Computed values

(010) monoclinic SnMg3SrN4 surface (Cm), film thickness 3.4 Å by DFT-HSE06 -> computed band gap Eg 1.3 eV
(001) orthorhombic NiNbB2 surface (Pnma), film thickness 4.1 Å by DFT-PBEsol -> computed band gap Eg 0.0 eV
KCrSeTe (R3m), (11-20) surface, 3.9 Å film by r2SCAN+rVV10 -> computed band gap Eg 0.0 eV
(10-10) rhombohedral In4Ag2PdLa surface (R-3m), film thickness 5.4 Å by AM05 -> computed band gap Eg 0.0 eV
(110) cubic Cu2YMg surface (Fm-3m), film thickness 9.3 Å by r2SCAN+D3(BJ)+SOC -> computed band gap Eg 0.0 eV
Hf2Ta2NbC5 (I4/mmm), (001) surface, 11.2 Å film by DFT-HSE06 -> computed band gap Eg 0.0 eV
CoRh2W, (100) surface slab, t_film ≈ 8 Å, surface ∥ parent {0001}_hex, Mo replacing the outermost Co by DFT (LDA) -> computed band gap Eg 0.0 eV
Mg2LaSnGe, (100) film, about 9 Å thick, with In for the outermost Mg by HISS -> computed band gap Eg 0.0 eV
Ni2TaP2, (11-20) surface slab, approximately 15 Å thick, indexed in the ordered unit cell, with Co on the outermost Ni sites by DFT-HSE06 -> computed band gap Eg 0.0 eV
rhombohedral GaYO3 (R-3c) by DFT (LDA) -> computed band gap Eg 4.2 eV
(101) tetragonal CuPt3Co2 surface (P4/mmm), film thickness 7.8 Å by DFT-HSE06 -> computed band gap Eg 0.0 eV
Y2TeS (P63/mmc), (11-20) surface, 8.0 Å film by DFT-HSE06 -> computed band gap Eg 0.0 eV
CaCl2, (101) surface slab, ≈14-Å-thick layer by optB88-vdW -> computed band gap Eg 5.0 eV
Au2HgSiSTe2Se (Cm) by DFT-r2SCAN -> computed band gap Eg 0.7 eV
orthorhombic PtRh2 (Pnma) by DFT-HSE06 -> computed band gap Eg 0.0 eV
tetragonal Mg2SeS (P4/mmm) by GW (G₀W₀@PBE) -> computed band gap Eg 3.4 eV
V6TeSe (Pm-3) by AM05 -> computed band gap Eg 0.0 eV
tetragonal InPt2Pr2 (P4/mbm) by DFT-HSE06 -> computed band gap Eg 0.0 eV
(110) cubic BiAuSr surface (F-43m), film thickness 7.5 Å by DFT-HSE06 -> computed band gap Eg 0.8 eV
WRu2Si, (110) film, about 8 Å thick (on the ordered crystal's own axes), with Ni for the outermost Ru by HISS -> computed band gap Eg 0.0 eV
TiIrAu (C2/m) by DFT-HSE06 -> computed band gap Eg 0.0 eV
rhombohedral Fe6MgGe4 (R-3m) by DFT-PBEsol -> computed band gap Eg 0.0 eV
Cr3Sn (Pm-3n) by DFT (LDA) -> computed band gap Eg 0.0 eV
Pd2AgSn (Fm-3m), (110) surface, 4.5 Å film by DFT (LDA) -> computed band gap Eg 0.0 eV
(10-10) hexagonal RhAuO2 surface (P63/mmc), film thickness 8.0 Å by DFT-HSE06 -> computed band gap Eg 1.0 eV
In5Ag12Au2, (100) surface slab, approximately 13 Å thick, indexed in the ordered unit cell, with Sn on the outermost In sites by DFT-HSE06 -> computed band gap Eg 0.0 eV
(11-20) trigonal PbGeTeO6 surface (P312), film thickness 7.7 Å by r2SCAN+rVV10 -> computed band gap Eg 2.8 eV
(001) tetragonal Pt8Ta surface (I4/mmm), film thickness 3.9 Å by SG4 -> computed band gap Eg 0.0 eV
orthorhombic Ge3C (Imm2) by DFT-HSE06 -> computed band gap Eg 0.0 eV
trigonal NiSe (P-3m1), freestanding sheet, 1L by rVV10 -> computed band gap Eg 0.0 eV
ZnNi2Mo, (110) surface slab, around 7 angstroms thick, outermost molybdenum swapped out for tungsten by DFT-HSE06 -> computed band gap Eg 0.0 eV
(110) monoclinic MoCsO3 surface (P21/m), film thickness 8.0 Å by DFT-HSE06 -> computed band gap Eg 2.7 eV